{"formula": "amorphous InGaZnO4 of low density (5.53 g/cm³)", "case": "O atom (bonded to 2 Ga and 1 Zn; 3.41 Å from the defect) at interstitial H (charge -1; as a hydroxyl; nearest metals Zn at 2.3 Å, In at 2.5 Å, In at 2.6 Å, In at 3.0 Å and Ga at 3.5 Å)", "xc": "HSE06 on r2SCAN geometries", "remark": "such values missed their lab check; a learned potential made the glass; metals trap two of the electrons, and in HSE06 such forms are almost never as stable as charge +1; includes a lasting rearrangement of the glass", "C_Q(¹⁷O) [MHz]": 5.49}